First-principles data

LaPt4In in Cmmm
functional: MS0
formation energy: -0.85 eV per atom

intermetallic SrNi₂Ga₂ in P4/nmm
functional: DFT (PBEsol)
volume: 17.2 Å³ per atom

calcium ruthenium copper oxide (Ca₂RuCu₃O₆) in C2/m
functional: hybrid DFT (HSE06)
calculated band gap: 1.06 eV

potassium rubidium silver oxide (KRb₂Ag₃O₆) in C2/m, ordered C2/m structure with 33% unlike-atom pairs
functional: vdW-DF-cx
remark: doubtful: it includes the strain energy of another functional's geometry
energy relative to the P2/m order: 0.366 meV/atom